We ran RPBE//rev-vdW-DF2 on the decomposition of surface-bound MoOF4 to surface-bound MoF4 and O on Mo(110) already carrying 10.7 O adatoms per nm² (surface cell area 1.12 nm²) (remark: the layer rearranges into a higher form than its reference, and a lower one may exist; an adsorbed state may be short-lived; the layer has a lower arrangement that the search missed; the reactant is unbound in this method, so this means little) and found that its E_a from the adsorbed reactant is 1.04 eV.